DFT results

| Crystal | Case | Method | Remark | Zr 3d5/2 core-level binding energy (CLBE, from the surface's pre-adsorption vacuum level, aligned to one measured peak) [eV] |
|---|---|---|---|---|
| (-111)-oriented monoclinic ZrO2 after surface hydroxylation (4.5 × 10¹⁴ OH/cm² in bridging sites) | surface Zr atom (bonded to 6 O, and to N of the adsorbate; 1.3 Å below the adsorbate-free surface's top heavy atom) beside intact adsorbed SiH(NMe2)3, adsorbate coverage of 0.75 per nm² | r²SCAN ΔSCF on r²SCAN+rVV10 geometries | its lab check passed, but had no case like this; its calibration, in a metal, may not carry over; a bond of the surface opens; less sure for a transition metal in a compound | 186.30 |